Relaxed structures from a DFT study of these cases:
- a Ga dangling bond (backed by three N) with added SH near the interface of SiO2 on the polar faces of GaN
- a Ga dangling bond (backed by three N) near the interface of SiO2 on the polar faces of GaN

They can include metastable forms and reference structures, such as a clean host or a free molecule. Learned potentials proposed many of the starting structures, and made any amorphous part.

A periodic cell (Ga79H6N75O73SSi33, charge +2), relaxed in HSE06:
267
Lattice="11.4786 0 0 -0.4415 11.4701 0 0.483 -0.349 25.1699" pbc="T T T"
N 2.312 8.846 0.446
N 8.466 7.203 0.511
N 4.605 11.108 0.61
N 9.391 4.184 0.712
N 3.233 5.731 0.724
N 0.127 6.477 0.728
N 5.419 8.01 0.689
N 6.256 4.88 0.751
N 10.717 9.559 0.831
N 1.895 0.456 0.87
N 10.324 1.187 0.921
N 7.204 1.922 0.904
N 1.019 3.467 0.869
N 7.729 10.349 0.858
N 4.116 2.722 0.981
Ga 10.258 7.733 1.242
Ga 4.082 9.345 1.209
Ga 3.731 0.878 1.334
Ga 8.02 5.434 1.251
Ga 1.89 7.063 1.253
Ga 7.205 8.544 1.316
Ga 1.034 10.082 1.309
Ga 6.767 0.109 1.377
Ga 8.983 2.429 1.423
Ga 2.771 3.997 1.439
Ga 11.131 4.738 1.361
Ga 5.008 6.204 1.361
Ga 0.571 1.702 1.503
Ga 5.89 3.185 1.518
Ga 9.464 10.884 1.487
N 1.905 7.047 3.248
N 10.253 7.775 3.242
N 4.098 9.312 3.221
N 6.759 0.115 3.347
N 3.689 0.882 3.33
N 11.153 4.721 3.338
N 8.064 5.497 3.252
N 4.995 6.256 3.31
N 7.196 8.531 3.278
N 1.026 10.061 3.281
N 0.59 1.677 3.439
N 8.956 2.434 3.385
N 5.879 3.188 3.439
N 2.773 3.975 3.389
N 9.423 10.838 3.418
Ga 1.924 0.363 3.934
Ga 9.368 4.236 3.936
Ga 3.226 5.781 3.921
Ga 0.125 6.532 3.874
Ga 8.511 7.259 3.923
Ga 5.422 8.049 3.906
Ga 2.356 8.814 3.916
Ga 10.747 9.535 3.934
Ga 4.554 11.07 3.942
Ga 10.283 1.162 3.996
Ga 7.198 1.891 3.991
Ga 4.1 2.666 3.972
Ga 1.005 3.472 3.991
Ga 6.323 4.997 3.958
Ga 7.641 10.308 3.955
N 1.908 0.358 5.902
N 7.186 1.902 5.939
N 4.102 2.672 5.942
N 9.36 4.237 5.902
N 6.311 4.998 5.918
N 3.241 5.776 5.885
N 0.13 6.535 5.863
N 8.51 7.27 5.901
N 5.434 8.047 5.892
N 2.358 8.822 5.894
N 10.752 9.551 5.902
N 7.639 10.312 5.924
N 4.554 11.075 5.92
N 10.279 1.148 5.957
N 1.006 3.458 5.977
Ga 11.116 4.766 6.448
Ga 6.762 0.117 6.549
Ga 3.661 0.868 6.521
Ga 0.587 1.613 6.483
Ga 8.944 2.442 6.517
Ga 5.886 3.21 6.521
Ga 2.814 4 6.461
Ga 5.005 6.275 6.543
Ga 1.905 7.04 6.479
Ga 10.267 7.792 6.527
Ga 9.412 10.805 6.528
Ga 8.052 5.509 6.576
Ga 7.193 8.539 6.556
Ga 4.12 9.3 6.558
Ga 1.02 10.065 6.558
N 11.124 4.731 8.439
N 1.919 7.04 8.424
N 6.765 0.127 8.52
N 3.643 0.872 8.487
N 0.606 1.638 8.497
N 8.934 2.442 8.456
N 5.872 3.221 8.483
N 2.781 4.011 8.466
N 5.008 6.267 8.524
N 10.262 7.787 8.497
N 7.201 8.543 8.536
N 9.435 10.8 8.49
N 8.037 5.5 8.555
N 4.128 9.296 8.554
N 1.015 10.087 8.553
Ga 0.997 3.459 8.654
Ga 10.261 1.155 9.005
Ga 4.102 2.676 8.978
Ga 0.155 6.522 9.001
Ga 7.178 1.931 9.111
Ga 9.362 4.205 9.112
Ga 3.236 5.81 9.105
Ga 2.332 8.793 9.128
Ga 7.672 10.326 9.148
Ga 4.553 11.11 9.109
Ga 1.915 0.383 9.223
Ga 6.274 4.975 9.229
Ga 8.509 7.274 9.2
Ga 5.471 8.018 9.201
Ga 10.744 9.536 9.192
N 10.225 1.16 10.884
N 4.021 2.693 10.879
N 0.207 6.481 10.874
N 9.35 4.189 11.049
N 7.127 1.943 11.068
N 3.231 5.771 11.064
N 2.362 8.768 11.09
N 7.723 10.349 11.102
N 4.526 11.129 11.108
N 8.495 7.257 11.194
N 5.473 8.029 11.242
N 10.783 9.475 11.247
N 1.921 0.399 11.29
N 6.204 4.942 11.267
Ga 2.818 3.994 11.425
Ga 4.117 9.319 11.471
Ga 6.796 0.144 11.684
Ga 3.745 1.008 11.739
Ga 8.919 2.4 11.66
Ga 5.746 3.102 11.732
Ga 11.016 4.87 11.667
Ga 10.331 7.599 11.675
Ga 9.503 10.873 11.667
Ga 0.367 1.434 11.806
N 0.846 3.401 11.805
Ga 8.013 5.436 11.79
Ga 1.871 6.988 11.771
Ga 7.257 8.618 11.902
Ga 1.089 10.005 11.92
Ga 4.93 6.267 11.996
O 10.612 6.076 13.089
O 10.949 0.323 13.198
O 4.811 2.138 13.2
S 1.754 3.411 13.341
H 1.699 6.809 13.288
O 6.659 -0.053 13.439
O 9.005 2.052 13.429
O 8.22 5.231 13.57
O 7.348 9.016 13.678
O 1.452 9.742 13.66
H 1.55 4.685 13.774
O 4.665 6.295 13.809
Si 9.831 0.97 14.28
Si 9.604 5.581 14.295
Si 7.046 10.439 14.409
O 8.486 11.178 14.748
Si 4.906 2.488 14.82
O 6.01 3.678 14.915
O 3.118 8.071 14.918
O 10.249 4.297 15.016
Si 2.351 9.496 14.964
O 3.519 10.634 14.957
Si 3.86 6.665 15.173
O 3.436 3.023 15.289
O 9.577 6.848 15.287
O 2.701 5.506 15.414
O 10.619 1.723 15.472
O 5.312 1.243 15.731
O 6.072 10.331 15.707
O 0.98 3.524 16.027
O 7.337 5.866 16.026
Si 4.68 11.117 15.99
Si 10.874 3.222 16.056
Si 2.495 4.06 16.131
Si 6.745 4.347 16.207
O 1.495 9.588 16.308
Si 8.485 6.96 16.467
O 4.716 6.767 16.576
O 7.866 3.317 16.725
O 8.163 8.535 16.688
O 10.473 9.878 16.872
O 5.616 4.48 17.357
Si 0.464 9.6 17.53
Si 9.001 9.662 17.521
O 4.179 10.853 17.495
O 10.266 3.336 17.55
O 2.843 4.11 17.656
O 8.096 10.988 17.708
Si 5.255 5.967 17.916
O 9.096 6.451 17.871
Si 8.731 3.208 18.106
O 0.515 8.165 18.299
O 0.88 10.798 18.552
O 6.601 6.498 18.681
O 8.481 1.827 18.871
Si 4.835 -0.155 19.039
Si 7.971 0.306 19.026
O 4.105 5.865 19.041
O 9.366 9.207 19.033
O 8.272 4.381 19.126
Si 2.801 4.899 19.057
Si 8.113 5.995 19.083
O 6.386 0.242 19.158
O 1.479 5.812 19.202
O 3.981 1.201 19.308
Si 0.981 7.305 19.596
O 3.975 10.069 20.004
Si 1.169 -0.129 20.081
O 2.883 3.687 20.091
O 2.248 8.053 20.249
O 1.635 1.406 20.302
Si 3.11 2.108 20.343
Si 9.417 10.116 20.383
O 8.122 11.073 20.363
O 8.59 6.647 20.465
O 10.667 11.129 20.496
O 11.221 7.127 20.641
Si 2.84 9.384 20.949
O 1.642 10.461 21.074
Si 9.77 7.374 21.302
O 9.492 8.959 21.492
O 3.94 2.168 21.72
O 5.378 0.044 22.341
O 3.238 8.938 22.466
Si 4.842 1.463 22.832
O 9.663 6.753 22.82
O 5.733 8.946 23.407
O 4.946 4.492 23.499
O 1.143 7.629 23.525
O 6.037 2.24 23.608
O 9.794 2.222 23.64
O 11.072 4.587 23.553
O 2.345 5.023 23.576
O 8.38 4.414 23.653
O 6.98 6.553 23.659
O 7.803 -0.256 23.832
O 1.14 1.179 23.761
O 4.274 6.914 23.816
O 8.317 8.626 23.845
Si 2.303 8.688 23.784
Ga 5.622 10.684 23.771
Ga 0.782 5.882 23.925
Si 8.533 7.041 23.938
O 1.646 10.181 23.904
O 9.924 10.64 23.857
O 3.725 0.99 23.984
Ga 6.618 4.003 23.96
Ga 10.871 0.883 24.104
Si 9.806 3.763 24.052
Si 3.792 5.378 24.09
Si 5.743 7.549 24.085
Si 2.324 0.259 24.277
Si 8.457 10.157 24.258
H 7.653 1.539 25.049
H 1.513 3.061 25.016
H 11.145 9.337 24.986
H 4.685 2.4 25.136

A periodic cell (Ga79H6N75O73SSi33, charge +1, net moment 1 μB), relaxed in HSE06:
267
Lattice="11.4786 0 0 -0.4415 11.4701 0 0.483 -0.349 25.1699" pbc="T T T"
N 8.462 7.206 0.516
N 2.309 8.85 0.452
N 4.6 11.113 0.618
N 9.386 4.186 0.711
N 3.229 5.734 0.725
N 0.124 6.481 0.729
N 5.415 8.012 0.698
N 6.252 4.881 0.755
N 10.713 9.563 0.836
N 1.893 0.46 0.866
N 10.317 1.19 0.919
N 7.2 1.925 0.91
N 1.014 3.47 0.863
N 7.724 10.352 0.86
N 4.114 2.722 0.978
Ga 4.078 9.348 1.223
Ga 8.017 5.435 1.264
Ga 1.886 7.063 1.266
Ga 10.257 7.736 1.255
Ga 7.202 8.547 1.328
Ga 1.031 10.088 1.321
Ga 6.763 0.113 1.392
Ga 3.725 0.882 1.353
Ga 8.979 2.434 1.437
Ga 2.768 3.996 1.44
Ga 11.126 4.741 1.367
Ga 5.003 6.204 1.373
Ga 0.567 1.704 1.504
Ga 5.884 3.186 1.53
Ga 9.459 10.889 1.495
N 10.251 7.775 3.248
N 4.095 9.315 3.228
N 3.684 0.887 3.339
N 11.148 4.723 3.33
N 8.06 5.495 3.26
N 4.99 6.255 3.318
N 1.902 7.045 3.254
N 7.191 8.534 3.285
N 1.024 10.065 3.286
N 6.756 0.118 3.355
N 0.586 1.676 3.428
N 8.952 2.437 3.392
N 5.872 3.19 3.446
N 2.771 3.976 3.378
N 9.419 10.842 3.421
Ga 3.22 5.772 3.941
Ga 0.122 6.525 3.893
Ga 8.507 7.259 3.932
Ga 5.417 8.047 3.92
Ga 2.352 8.814 3.925
Ga 10.743 9.539 3.942
Ga 1.916 0.371 3.953
Ga 10.286 1.167 4.013
Ga 7.194 1.897 4.007
Ga 4.09 2.675 3.996
Ga 1.002 3.473 3.992
Ga 9.372 4.238 3.956
Ga 6.318 4.996 3.976
Ga 7.639 10.311 3.969
Ga 4.549 11.075 3.957
N 1.901 0.369 5.911
N 7.18 1.907 5.949
N 1.001 3.458 5.936
N 9.366 4.237 5.914
N 6.305 4.997 5.93
N 3.235 5.761 5.895
N 0.128 6.524 5.874
N 8.505 7.27 5.901
N 5.43 8.043 5.901
N 2.355 8.821 5.894
N 10.747 9.553 5.901
N 7.639 10.315 5.932
N 4.551 11.079 5.928
N 10.283 1.155 5.962
N 4.087 2.683 5.955
Ga 3.655 0.879 6.538
Ga 0.592 1.65 6.528
Ga 8.944 2.441 6.532
Ga 5.871 3.21 6.545
Ga 2.767 3.99 6.524
Ga 11.14 4.737 6.495
Ga 1.908 7.034 6.489
Ga 10.266 7.789 6.525
Ga 9.415 10.816 6.542
Ga 6.761 0.121 6.562
Ga 8.053 5.506 6.583
Ga 4.991 6.267 6.564
Ga 7.191 8.54 6.566
Ga 4.116 9.301 6.565
Ga 1.017 10.07 6.559
N 1.931 7.035 8.427
N 6.769 0.128 8.526
N 3.647 0.882 8.5
N 0.606 1.641 8.49
N 8.931 2.435 8.468
N 5.861 3.218 8.505
N 2.744 4.002 8.486
N 11.127 4.723 8.451
N 4.995 6.262 8.544
N 10.254 7.794 8.485
N 7.2 8.545 8.541
N 1.017 10.076 8.539
N 9.436 10.809 8.5
N 8.028 5.502 8.555
N 4.131 9.299 8.551
Ga 10.279 1.163 9.03
Ga 4.076 2.698 9.016
Ga 0.969 3.443 9.018
Ga 0.154 6.529 8.974
Ga 7.175 1.932 9.132
Ga 9.358 4.206 9.106
Ga 3.222 5.78 9.144
Ga 2.335 8.789 9.129
Ga 4.555 11.114 9.108
Ga 1.905 0.377 9.204
Ga 6.271 4.974 9.244
Ga 8.509 7.271 9.198
Ga 5.467 8.017 9.205
Ga 10.746 9.54 9.191
Ga 7.677 10.33 9.161
N 0.212 6.552 10.844
N 10.259 1.182 10.918
N 4.001 2.728 10.927
N 0.862 3.495 11.041
N 9.338 4.193 11.044
N 7.13 1.944 11.089
N 3.226 5.752 11.121
N 2.376 8.78 11.082
N 7.739 10.357 11.111
N 4.542 11.133 11.099
N 8.503 7.255 11.195
N 5.481 8.033 11.239
N 10.789 9.487 11.229
N 1.931 0.382 11.251
N 6.214 4.944 11.274
Ga 2.689 3.978 11.471
Ga 11.055 4.885 11.519
Ga 4.127 9.325 11.467
Ga 10.337 7.621 11.645
Ga 6.805 0.144 11.698
Ga 3.744 1.003 11.695
Ga 8.932 2.404 11.678
Ga 5.735 3.107 11.743
Ga 9.526 10.89 11.69
Ga 0.443 1.521 11.768
Ga 8.023 5.431 11.795
Ga 1.873 7.005 11.782
Ga 7.268 8.618 11.894
Ga 1.092 10.012 11.905
Ga 4.929 6.261 11.986
O 10.666 5.987 13.047
O 10.886 0.212 13.216
O 4.84 2.113 13.217
H 1.673 6.897 13.293
O 6.632 -0.15 13.441
O 8.986 2.002 13.444
S 1.614 2.875 13.39
O 8.254 5.192 13.573
O 1.475 9.746 13.648
H 0.68 3.8 13.679
O 7.4 8.968 13.679
O 4.739 6.326 13.805
Si 9.811 0.903 14.282
Si 9.663 5.521 14.256
Si 7.045 10.372 14.418
Si 4.971 2.431 14.834
O 8.436 11.157 14.815
O 6.061 3.638 14.911
O 3.117 8.04 14.924
O 10.305 4.233 14.988
Si 2.36 9.471 14.952
O 3.524 10.612 14.972
Si 3.88 6.636 15.143
O 2.756 5.436 15.306
O 9.634 6.778 15.271
O 3.528 2.931 15.382
O 10.618 1.66 15.472
O 5.414 1.177 15.724
O 6.063 10.221 15.709
Si 10.905 3.154 16.038
O 1.024 3.429 15.96
O 7.357 5.853 16.017
Si 4.707 11.064 15.989
Si 2.534 4.019 16.058
Si 6.78 4.329 16.194
O 1.501 9.557 16.299
Si 8.531 6.925 16.435
O 4.716 6.729 16.565
O 7.917 3.316 16.716
O 8.214 8.502 16.653
O 10.491 9.881 16.88
O 5.649 4.45 17.347
O 10.317 3.303 17.539
Si 0.483 9.589 17.526
Si 9.014 9.64 17.505
O 4.204 10.821 17.5
O 2.794 4.169 17.601
O 8.089 10.952 17.702
Si 5.273 5.937 17.897
O 9.122 6.427 17.854
Si 8.777 3.19 18.093
O 0.522 8.162 18.312
O 0.915 10.788 18.542
O 6.622 6.465 18.67
O 8.514 1.805 18.848
Si 4.853 -0.173 19.036
Si 7.985 0.29 19.013
Si 2.804 4.899 19.023
O 4.126 5.842 19.028
O 9.364 9.182 19.022
O 8.322 4.361 19.12
Si 8.138 5.974 19.064
O 6.4 0.244 19.161
O 1.491 5.814 19.224
O 3.988 1.177 19.294
Si 0.991 7.306 19.609
O 2.896 3.666 20.034
O 3.999 10.058 20.015
Si 1.187 -0.14 20.069
O 1.641 1.399 20.287
Si 3.119 2.096 20.319
O 2.259 8.056 20.258
O 8.608 6.63 20.449
Si 9.426 10.097 20.366
O 8.139 11.064 20.352
O 10.683 11.102 20.471
O 11.232 7.126 20.654
Si 2.856 9.383 20.958
O 1.662 10.466 21.072
Si 9.773 7.363 21.302
O 9.492 8.948 21.484
O 3.949 2.168 21.696
O 5.37 0.039 22.349
O 3.244 8.938 22.477
Si 4.837 1.465 22.825
O 9.653 6.75 22.82
O 5.734 8.952 23.421
O 4.942 4.495 23.501
O 1.144 7.633 23.526
O 6.034 2.243 23.596
O 9.796 2.229 23.63
O 11.066 4.595 23.554
O 2.343 5.03 23.573
O 8.373 4.412 23.651
O 6.978 6.56 23.666
O 7.797 -0.252 23.832
O 1.132 1.176 23.756
O 4.274 6.917 23.82
O 8.322 8.631 23.843
Si 2.303 8.691 23.794
Ga 5.614 10.691 23.788
Ga 0.781 5.886 23.934
Si 8.53 7.046 23.945
O 1.648 10.186 23.9
O 9.917 10.646 23.852
O 3.712 1.007 23.971
Ga 6.612 4.004 23.969
Ga 10.863 0.887 24.11
Si 9.801 3.767 24.055
Si 3.79 5.383 24.096
Si 5.741 7.553 24.097
Si 2.32 0.264 24.276
Si 8.452 10.161 24.262
H 1.507 3.064 25.011
H 11.142 9.339 24.991
H 7.651 1.541 25.056
H 4.684 2.393 25.134

A periodic cell (Ga79H6N75O73SSi33), relaxed in HSE06:
267
Lattice="11.4786 0 0 -0.4415 11.4701 0 0.483 -0.349 25.1699" pbc="T T T"
N 2.3 8.877 0.443
N 8.457 7.235 0.507
N 4.596 11.138 0.603
N 9.379 4.213 0.699
N 6.247 4.909 0.741
N 3.225 5.762 0.712
N 0.117 6.507 0.718
N 5.412 8.04 0.686
N 1.01 3.499 0.849
N 10.709 9.591 0.826
N 7.72 10.376 0.843
N 1.889 0.487 0.858
N 10.312 1.217 0.905
N 7.195 1.952 0.893
N 4.111 2.751 0.963
Ga 10.252 7.764 1.249
Ga 4.074 9.375 1.214
Ga 3.723 0.91 1.341
Ga 8.011 5.463 1.258
Ga 1.88 7.088 1.258
Ga 7.197 8.573 1.323
Ga 1.026 10.115 1.319
Ga 6.76 0.14 1.378
Ga 8.973 2.46 1.425
Ga 2.765 4.025 1.43
Ga 11.12 4.767 1.359
Ga 4.999 6.231 1.365
Ga 0.562 1.734 1.492
Ga 5.882 3.215 1.519
Ga 9.453 10.916 1.484
N 1.899 7.073 3.237
N 10.248 7.805 3.237
N 4.093 9.341 3.215
N 6.755 0.148 3.338
N 3.686 0.917 3.32
N 11.144 4.754 3.317
N 8.056 5.527 3.25
N 4.988 6.284 3.306
N 7.189 8.563 3.277
N 1.022 10.092 3.279
N 0.584 1.708 3.41
N 8.949 2.467 3.374
N 5.875 3.221 3.431
N 2.771 4.008 3.364
N 9.416 10.872 3.406
Ga 1.916 0.405 3.94
Ga 9.368 4.266 3.949
Ga 3.218 5.804 3.937
Ga 0.121 6.557 3.888
Ga 8.507 7.288 3.932
Ga 5.415 8.074 3.919
Ga 2.352 8.837 3.92
Ga 10.737 9.568 3.938
Ga 4.549 11.103 3.947
Ga 10.285 1.199 4
Ga 7.194 1.927 4.002
Ga 4.092 2.706 3.983
Ga 1.001 3.505 3.983
Ga 6.315 5.027 3.975
Ga 7.636 10.342 3.963
N 1.906 0.405 5.888
N 10.284 1.191 5.938
N 7.185 1.939 5.939
N 4.097 2.717 5.931
N 1.002 3.496 5.916
N 9.362 4.266 5.899
N 6.303 5.03 5.925
N 3.234 5.799 5.884
N 0.129 6.564 5.858
N 8.507 7.301 5.899
N 5.429 8.069 5.894
N 2.359 8.838 5.882
N 10.741 9.585 5.892
N 7.636 10.347 5.918
N 4.555 11.106 5.91
Ga 3.663 0.915 6.52
Ga 0.592 1.688 6.519
Ga 8.951 2.471 6.537
Ga 5.876 3.24 6.548
Ga 2.774 4.022 6.512
Ga 11.137 4.777 6.485
Ga 1.903 7.055 6.508
Ga 10.271 7.818 6.53
Ga 1.025 10.101 6.528
Ga 9.411 10.861 6.53
Ga 6.761 0.155 6.561
Ga 8.053 5.532 6.584
Ga 4.985 6.295 6.578
Ga 7.188 8.574 6.561
Ga 4.117 9.331 6.562
N 2.766 4.035 8.446
N 11.12 4.777 8.413
N 6.773 0.164 8.517
N 3.668 0.922 8.465
N 0.613 1.682 8.462
N 8.945 2.464 8.468
N 5.878 3.25 8.501
N 1.919 7.046 8.453
N 10.257 7.832 8.498
N 7.191 8.583 8.531
N 4.131 9.329 8.54
N 1.035 10.103 8.485
N 9.427 10.866 8.478
N 8.031 5.53 8.55
N 4.988 6.288 8.557
Ga 4.083 2.738 9.013
Ga 0.979 3.511 9.01
Ga 0.144 6.542 9.026
Ga 1.924 0.406 9.149
Ga 10.301 1.207 9.059
Ga 7.192 1.965 9.145
Ga 9.38 4.237 9.116
Ga 2.333 8.812 9.123
Ga 10.756 9.618 9.127
Ga 4.557 11.149 9.105
Ga 3.216 5.782 9.186
Ga 8.49 7.303 9.174
Ga 5.461 8.047 9.214
Ga 7.678 10.369 9.165
Ga 6.277 5.003 9.259
N 4.042 2.761 10.914
N 0.917 3.544 10.915
N 0.151 6.571 10.934
N 10.328 1.225 10.96
N 9.363 4.209 11.037
N 1.962 0.385 11.142
N 7.166 1.97 11.098
N 2.371 8.791 11.066
N 10.805 9.591 11.127
N 7.742 10.393 11.103
N 4.543 11.165 11.086
N 3.204 5.736 11.165
N 8.495 7.306 11.186
N 5.472 8.061 11.244
N 6.244 4.982 11.287
Ga 10.307 7.794 11.427
Ga 4.116 9.359 11.46
Ga 0.583 1.703 11.605
Ga 2.673 3.922 11.559
Ga 11.111 4.818 11.595
Ga 6.805 0.176 11.707
Ga 3.731 1.046 11.671
Ga 8.976 2.425 11.721
Ga 5.763 3.134 11.749
Ga 9.528 10.943 11.718
Ga 8.074 5.455 11.797
Ga 1.859 7.021 11.823
Ga 7.253 8.667 11.91
Ga 1.097 10.066 11.855
Ga 4.918 6.273 11.995
O 4.891 2.158 13.216
O 10.69 -0.068 13.348
O 11.056 5.383 13.316
H 1.69 6.991 13.335
O 6.563 -0.167 13.434
S 1.559 2.623 13.421
O 8.997 1.957 13.469
O 8.412 5.226 13.54
O 1.468 9.747 13.599
O 7.386 9.008 13.695
O 4.733 6.329 13.816
H 2.134 1.631 14.118
Si 9.756 0.826 14.346
Si 9.812 5.341 14.325
Si 6.968 10.388 14.452
Si 4.976 2.475 14.832
O 6.126 3.621 14.935
O 3.167 8.097 14.935
Si 2.327 9.483 14.923
O 3.417 10.694 14.975
O 8.259 11.231 14.986
Si 3.876 6.655 15.152
O 9.76 6.703 15.242
O 3.534 3.018 15.341
O 10.012 4.114 15.339
O 2.71 5.501 15.323
O 10.652 1.563 15.497
O 5.356 1.199 15.732
O 5.936 10.189 15.701
Si 2.482 4.057 16.029
O 7.462 5.765 16.028
Si 4.624 11.091 15.986
Si 10.884 3.041 16.143
O 0.969 3.473 16.057
Si 6.843 4.266 16.239
O 1.443 9.522 16.26
Si 8.646 6.845 16.402
O 4.74 6.719 16.564
O 8.271 8.421 16.621
O 7.883 3.189 16.83
O 10.465 9.898 16.911
O 5.68 4.436 17.355
Si 0.466 9.591 17.515
Si 8.989 9.585 17.505
O 4.124 10.837 17.498
O 2.856 4.175 17.562
O 10.328 3.057 17.68
O 8.031 10.87 17.748
Si 5.306 5.921 17.889
O 9.191 6.375 17.858
Si 8.776 3.079 18.182
O 0.517 8.179 18.331
O 0.932 10.795 18.516
O 6.666 6.436 18.659
Si 4.798 -0.185 19.034
O 8.446 1.727 18.981
Si 2.827 4.894 18.982
O 4.158 5.828 19.029
O 9.34 9.11 19.021
Si 7.936 0.205 19.064
Si 8.181 5.931 19.051
O 6.351 0.165 19.191
O 8.362 4.318 19.155
O 1.51 5.811 19.162
O 3.969 1.184 19.3
Si 0.994 7.279 19.593
Si 1.155 -0.151 20.042
O 2.863 3.664 20.007
O 3.929 10.054 20.013
O 1.624 1.378 20.299
Si 3.092 2.102 20.313
O 2.254 8.013 20.279
Si 9.416 10.043 20.35
O 8.627 6.6 20.446
O 8.087 10.95 20.393
O 10.637 11.101 20.394
O 11.251 7.054 20.65
Si 2.805 9.367 20.959
O 1.581 10.418 21.062
Si 9.796 7.324 21.292
O 9.563 8.916 21.48
O 3.92 2.189 21.694
O 5.36 0.064 22.336
O 3.222 8.959 22.481
Si 4.823 1.488 22.811
O 9.658 6.744 22.826
O 5.735 8.977 23.406
O 4.934 4.518 23.49
O 11.069 4.603 23.546
O 1.122 7.662 23.528
O 9.787 2.25 23.621
O 6.022 2.267 23.579
O 8.366 4.425 23.636
O 2.338 5.066 23.561
O 1.128 1.206 23.748
O 6.978 6.586 23.658
O 7.791 -0.229 23.817
O 4.276 6.942 23.808
Si 2.282 8.718 23.796
O 8.329 8.656 23.817
Ga 5.608 10.715 23.773
O 9.912 10.672 23.835
Ga 0.77 5.91 23.925
Si 8.531 7.072 23.935
O 1.628 10.213 23.895
O 3.707 1.024 23.964
Si 9.795 3.788 24.045
Ga 6.605 4.027 23.957
Ga 10.859 0.912 24.099
Si 3.785 5.411 24.084
Si 5.74 7.58 24.086
Si 8.448 10.185 24.245
Si 2.312 0.29 24.271
H 7.647 1.568 25.039
H 1.502 3.096 24.997
H 11.14 9.364 24.981
H 4.683 2.423 25.119
